First-principles data

## tetragonal La₂PdAu₃In₄ (P-4m2, #115)
r2SCAN meta-GGA results
D(EF): 0.57 per eV per atom

## cubic IrPdAl₂ (Fm-3m, #225)
r2SCAN meta-GGA results
D(EF): 0.40 per eV per atom

## Au2AgGa (P21/c)
r2SCAN meta-GGA results
D(EF): 0.28 per eV per atom

## orthorhombic Sc₃RuC₃ (Cmcm, #63)
r2SCAN meta-GGA results
D(EF): 0.64 per eV per atom

## Ca2La3Bi3 (P63/mcm)
r2SCAN+rVV10 results
D(EF): 0.36 per eV per atom

## hexagonal YRhIn (P-62m, #189)
r2SCAN meta-GGA results
D(EF): 0.59 per eV per atom

## rhombohedral SrY₂Ir₉ (R-3m, #166)
r2SCAN meta-GGA results
D(EF): 0.92 per eV per atom

## orthorhombic W₂MoAl (Ama2, #40)
r2SCAN meta-GGA results
D(EF): 0.43 per eV per atom

## Ni2TiSn (P63/mmc)
r2SCAN meta-GGA results
D(EF): 0.79 per eV per atom

## orthorhombic MgPd₆Ga₅ (Cmmm, #65)
r2SCAN meta-GGA results
D(EF): 0.33 per eV per atom

## orthorhombic ordered Hf₀.₇₅Zr₀.₂₅ (Imm2, #44)
r2SCAN meta-GGA results
D(EF): 0.65 per eV per atom

## Pd5AuTe (P4/mmm)
r2SCAN meta-GGA results
D(EF): 0.46 per eV per atom